At the DFT-PBE level, Ir3Pd2Ni3Si4 (Pm) shows a mean Ir NN distance of 2.399 angstrom.